## (110) antifluorite magnesium germanide surface, 9.0 Å film
HSE06 results
remark: doubtful: it includes the strain energy of another functional's geometry
surface energy: 0.81 J/m²

## (10-10) Ga6SbAs5 surface (P31m, trigonal), 12.1 Å film
r²SCAN results
surface energy: 0.61 J/m²